According to SG4, an As-on-Bi substitution in cubic BiCu4Mg (F-43m, No. 216) (1-in-4 replacement) has a DOS near EF (about ±0.4 eV) of 0.328 states/eV per atom.
According to r2SCAN, a neutral C interstitial in ScZr4Se8 (R-3m) (26-atom cell) has a DOS near EF (about ±0.4 eV) of 0.305 states/eV per atom.
At the HSE06 level, neutral antisite Ni on the Co sublattice (next to 5 Co, 3 Ge, 3 Ni and 2 Si) in orthorhombic NiCo3SiGe (Pmn2_1, No. 31) (periodic cell with 24 atoms) shows a DOS near EF (about ±0.4 eV) of 0.228 states/eV per atom, a spin polarisation near the Fermi level of -0.53 %, a M_tot per cell of 14.85 Bohr magnetons and a largest atomic spin magnetic moment of 1.705 Bohr magnetons.
According to PBEsol, a neutral Zn-on-Ag antisite in Ag2Zn3Al2 (C2/m) (28-atom cell) has a DOS near EF (about ±0.4 eV) of 0.306 states/eV per atom.
According to HSEsol, orthorhombic ReWS4 (Pmmn, No. 59) has a DOS near EF (about ±0.4 eV) of 0.311 states/eV per atom.
At the PBEsol level, a neutral Sc vacancy (site 3 of 5) in tetragonal HfSc14Mg (P4/mmm, No. 123) (periodic cell with 32 atoms) shows a DOS near EF (about ±0.4 eV) of 1.681 states/eV per atom.
At the r2SCAN level, a neutral O interstitial in SrNiCuSi (P-6m2) (32-atom cell) shows a DOS near EF (about ±0.4 eV) of 0.421 states/eV per atom.
According to r2SCAN, triclinic Mo13Ti13Si2C24 (P1, No. 1) (middle dopant–dopant configuration) has a DOS near EF (about ±0.4 eV) of 0.124 states/eV per atom and a pair association energy (negative favors association) of -0.490 eV.
At the HSE06 level, Li substituting for Mg in CaMgCu (P21/c) (1 in 8) shows a DOS near EF (about ±0.4 eV) of 0.465 states/eV per atom.
At the optPBE-vdW level, Pt substituting for Ag in Au5Ag (P4/mmm) (1 in 4) shows a DOS near EF (about ±0.4 eV) of 0.302 states/eV per atom.
According to r2SCAN+SOC, NbRhPtPd (I-4m2) has a DOS near EF (about ±0.4 eV) of 0.642 states/eV per atom.
At the rMS-RPBEl level, a neutral Al-on-Hf antisite (14-fold site) in Hf3Ru4Al (R-3m) (32-atom cell) shows a DOS near EF (about ±0.4 eV) of 0.452 states/eV per atom.
According to HSE06, a Sn-on-Zr substitution (next to 3 C and 3 N) in monoclinic Zr2Hf5C3N4 (Cm, No. 8) (1-in-6 replacement) has a DOS near EF (about ±0.4 eV) of 0.207 states/eV per atom.
According to rMS-RPBEl, ScZrSnC (P-6m2) has a DOS near EF (about ±0.4 eV) of 0.351 states/eV per atom.
At the optB88-vdW level, orthorhombic Ti6CO2 (Pnnm, No. 58) shows a DOS near EF (about ±0.4 eV) of 0.774 states/eV per atom.
At the r2SCAN+rVV10 level, neutral interstitial H in monoclinic Al7Mg2Ba3 (C2/m, No. 12) (periodic cell with 36 atoms) shows a DOS near EF (about ±0.4 eV) of 0.405 states/eV per atom.
According to HISS, monoclinic VW2Ta5C8 (Cm, No. 8) has a DOS near EF (about ±0.4 eV) of 0.243 states/eV per atom.
At the BEEF-vdW level, an Y-on-Ta substitution in trigonal ditantalum nitride (Ta2N) (P-31m, No. 162) (1-in-18 replacement) shows a DOS near EF (about ±0.4 eV) of 0.318 states/eV per atom.
According to PBEsol, a Ba-on-Ca substitution in tetragonal Pd6HfCa (P4/mmm, No. 123) (1-in-4 replacement) has a DOS near EF (about ±0.4 eV) of 0.560 states/eV per atom.
According to r2SCAN+D4+SOC, neutral antisite Au on the Ga sublattice in tetragonal GaAu2Ba5 (I4/mcm, No. 140) (periodic cell with 32 atoms) has a DOS near EF (about ±0.4 eV) of 0.947 states/eV per atom.
At the r2SCAN level, Sb substituting for Pt in 1T-PtSe2 (P-3m1) (1 in 9) shows a DOS near EF (about ±0.4 eV) of 0.253 states/eV per atom.
According to PBEsol, tetragonal Fe4ZrP2 (P4_2/mnm, No. 136) has a DOS near EF (about ±0.4 eV) of 1.095 states/eV per atom, a spin polarisation near the Fermi level of -2.87 % and a largest atomic spin magnetic moment of 0.284 Bohr magnetons.
At the HISS level, a neutral Al vacancy (next to 8 Al and 4 Ti) in TiMoAl4 (I-4m2) (48-atom cell) shows a DOS near EF (about ±0.4 eV) of 0.404 states/eV per atom.
At the HSE03 level, rhombohedral Pd5Pt3 (R-3m, No. 166) shows a DOS near EF (about ±0.4 eV) of 1.306 states/eV per atom.